Formula & Symmetry & Case & Functional & Result \\
\hline
Sb5Se5S2 & C2/m & (31-1) surface & r2SCAN+D4 & E_vac − EF 4.2 eV \\
SrBiFeTiO6 & R3 & - & r2SCAN+U & calculated min. direct gap 2.76 eV \\